crystal, symmetry, case, theory, remark, result, observed
cubic CrFeCoGa, "F-43m, no. 216", -, MACE-MPA-0 (machine-learned potential), -, Voigt–Reuss–Hill shear modulus 79.29 GPa; isotropic Young's modulus in the Voigt–Reuss–Hill (VRH) scheme 205.9 GPa; c11 215.8 GPa; c12 147.9 GPa; c44 138.2 GPa; Poisson's ratio νH in the Hill approximation 0.299, -
tetragonal Y5SiSe4, "I4/m, no. 87", -, MS-B86bl, -, electronic DOS in a window of about ±0.4 eV centered on the Fermi energy 0.401 states/eV per atom, -
MoSTe, Pnma, "N substituting for S, 1 in 8", r²SCAN+D3(BJ), "doubtful: the moment doesn't fit the electron count, so bands are partly filled on this k-mesh", cell spin magnetic moment 0.556 Bohr magnetons; largest local magnetic moment (spin contribution) 0.083 Bohr magnetons, -
beta-PbO2, -, "lutetium replacing lead, 12.5% Lu", r²SCAN+rVV10, -, cell spin magnetic moment 0.922 Bohr magnetons; largest local magnetic moment (spin contribution) 0.147 Bohr magnetons, -
orthorhombic perovskite CaHfO3, -, "sulfur replacing oxygen (next to 2 Ca and 2 Hf), 1 in 24", HSE, -, computed largest gap near EF 5.322 eV; computed HOMO-LUMO gap 5.322 eV, -
cubic AuIn2, "Fm-3m, no. 225", "titanium replacing indium, 1 in 16", HSE, -, electronic DOS in a window of about ±0.4 eV centered on the Fermi energy 0.341 states/eV per atom, -
monoclinic Mg2SeIBr, "C2/m, no. 12", -, DFT-LDA, -, Voigt–Reuss–Hill shear modulus 17.34 GPa; isotropic Young's modulus in the Voigt–Reuss–Hill (VRH) scheme 44.58 GPa; frequency of the highest optical mode at Γ in the computed cell 336.9 1/cm; Poisson's ratio νH in the Hill approximation 0.285, -
monoclinic Au2SnBi2, "P2_1/m, no. 11", -, optB86b-vdW, -, electronic DOS in a window of about ±0.2 eV centered on the Fermi energy 0.391 states/eV per atom, -
AuCu3In, Imma, "(001) surface, 12.7 Å film", optPBE-vdW, -, electronic DOS in a window of about ±0.2 eV centered on the Fermi energy 0.289 states/eV per atom, -
tetragonal Fe3Al, "I4/mmm, no. 139", "(100) surface plane, 8.0 Å film", r²SCAN, -, electronic DOS in a window of about ±0.2 eV centered on the Fermi energy 0.579 states/eV per atom; spin polarization near the Fermi level -38.07 %; largest local magnetic moment (spin contribution) 2.847 Bohr magnetons, -
orthorhombic CdTe, "Pbca, no. 61", "(010) surface plane, 9.2 Å film", DFT-LDA, -, ionization potential 5.6 eV, CdTe (F-43m): ionisation energy 5.8 eV
monoclinic Pb2FeBiO6, "C2/m, no. 12", -, r²SCAN+rVV10, not the ground state; doubtful: it includes the strain energy of another functional's geometry, E_f -1.3 eV per atom, -
trigonal Sc3In2GaN6, "P-3m1, no. 164", "phosphorus replacing nitrogen (next to 3 Ga and 3 In), 1 in 18", PBEsol0, -, computed largest gap near EF 2.111 eV; computed HOMO-LUMO gap 2.111 eV, -
tetragonal TaMnGa2, "P4/mmm, no. 123", "neutral helium at an interstitial site, 32-atom cell", r²SCAN, -, electronic DOS in a window of about ±0.4 eV centered on the Fermi energy 0.415 states/eV per atom; spin polarization near the Fermi level -11.31 %; largest local magnetic moment (spin contribution) 3.602 Bohr magnetons, -
RuOs3P2O10, C2/m, -, N12, -, electronic DOS in a window of about ±0.4 eV centered on the Fermi energy 0.182 states/eV per atom, -
Li2YO6I, R-3, "(11-20) surface, 5.1 Å film", GGA-PBEsol, -, surface formation energy 1.2 J/m², -
RhCoNiAl, I-4m2, "neutral Ni vacancy, 32-atom cell", r²SCAN, doubtful, cell spin magnetic moment 21.2 Bohr magnetons, -
hexagonal Nb, "P6_3/mmc, no. 194", "(10-10) surface plane, 4.7 Å film", r²SCAN, -, work function φ 3.9 eV, "Nb (bcc, Im-3m): work function 4.3 eV (polycrystal, mean of published values)"
CrGaSe3, P-1, "Ge substituting for Ga, 1 in 6", r²SCAN, -, cell spin magnetic moment 17 Bohr magnetons; largest local magnetic moment (spin contribution) 3.046 Bohr magnetons, -
chalcopyrite CdGeAs2, I-42d, "Na substituting for Ge, 1 in 8", r²SCAN, -, a-axis lattice constant 5.966 Å; c lattice constant 11.61 Å; mean dopant-site bond length (CN = 4) 2.730 Å; ΔV_atom/V_atom 2.107 %, -
Zn8S3Te5, Pm, "Al substituting for Zn (site 6 of 8), 1 in 16", DFT-LDA, -, substitution energy E_sub 0.7 eV, -
tetragonal Y4BiTe3, "I4/mmm, no. 139", "(100) surface plane, 12.2 Å film", HSE, -, work function φ 3.2 eV, -
hexagonal LaPdPb, "P-62m, no. 189", "(10-10) surface plane, 6.7 Å film", HSE, doubtful: it includes the strain energy of another functional's geometry, surface formation energy 1.1 J/m², -
monoclinic ordered CaIrGa0.5Al0.5, "C2/c, no. 15", "(001) surface plane, 8.3 Å film", r²SCAN+D3(BJ)+SOC, -, electronic DOS in a window of about ±0.2 eV centered on the Fermi energy 0.513 states/eV per atom, -